Calculated properties

tetragonal Ag2LaPtGa in I4mm, #107, cell parameters taken from Mg2LaPtGa / r2SCAN / DOS within ~0.2 eV of E_F 0.440 states/eV per atom / direction-averaged ω_p 4.056 eV / Drude ħω_p (ab-plane component) 4.048 eV / intraband plasma energy for polarisation parallel to the c axis 4.073 eV / (ρλ)_avg over directions 19.41 10⁻¹⁶ Ω m² / ab-plane ρ × λ 19.10 10⁻¹⁶ Ω m²
monoclinic Ba2CaMgC4O12 in Pm, #6 / SevenNet-l3i5+D3(BJ) (machine-learned potential) / min. optical phonon freq. at Γ (imag. as negative) -68.37 cm-1
beta-hafnium molybdate in C2/c, #15, +1.5% [100] uniaxial strain / HSE06 (remark: without LO-TO splitting) / highest phonon wavenumber at q = 0 (without LO–TO splitting) 1070 cm-1
monoclinic Ba2ReH7 in Cm, #8, +1.6% biaxial strain parallel to (001) / r2SCAN / E_strained − E_unstrained 1.776 meV per atom / average in-plane normal stress (+ tensile, − compressive) 1.227 GPa
CaLiP in P63/mmc / rev-vdW-DF2 / θ_D from elastic constants 542.9 K
hexagonal ZrRuSn in P-62m, #189 / PBEsol / calculated band gap E_g 0.00 eV
trigonal AlSbSiSe in P3m1, #156 / LDA / directionally averaged hole effective mass (harmonic mean) 0.315 m₀
monoclinic Pb5Si3 in Cm, #8 / PBEsol (remark: without LO-TO splitting) / highest phonon wavenumber at q = 0 (without LO–TO splitting) 288 cm-1
tetragonal IrNiCuAl3 in P4mm, #99 / PBEsol / volume per atom 12.7 Å³ per atom
CsSrIrH6 in F-43m / r2SCAN / low-frequency dielectric constant 12.3
tetragonal Ba4ZnIn in P4/mmm, #123 / MS0 (remark: doubtful: it includes the strain energy of another functional's geometry) / formation energy from the elements -0.26 eV/atom
hexagonal Ti2Te in P6_3/mmc, #194, cell parameters taken from Pt2Te / r2SCAN / DOS within ~0.2 eV of E_F 0.798 states/eV per atom / spin polarization near E_F -48.98 % / highest spin magnetic moment among all atomic sites 0.871 Bohr magnetons